Calculated properties

Task: estimate the r²SCAN result for a freestanding [100]-oriented nanowire, 1.04 nm in diameter, of titanium silicide TiSi2 in No. 63 (modeled as a periodic Ti7Si14 cell of 21 atoms).
Answer: fractional coordination loss 1 − ⟨Z⟩/Z_bulk of the ideal cut (neighbors within 3.1 Å) 23 % and fraction of undercoordinated atoms in the ideal bulk-cut structure 67 %